DFT results

β-silicon nitride, hydrogen–hydrogen defect pair (H$_{\mathrm{i}}$–H$_{\mathrm{i}}$), charge -1, spin 1/2, about Cs symmetry, nucleus: N with 3 Si at 1.70 to 1.74 Å, 1.74 Å from the atom with the most spin / HSE06 (remark: this charge is never the stable one) / a$_{iso}$(¹⁴N) 63.9 MHz / b(¹⁴N) in A∥ = a + 2b 3.07 MHz / quadrupolar coupling constant C$_Q$ for nitrogen-14 -1.86 MHz / asymmetry parameter η 0.15 / Voronoi atomic spin population ρ 0.089 electrons / s-orbital spin population in the atom's PAW sphere 0.019 electrons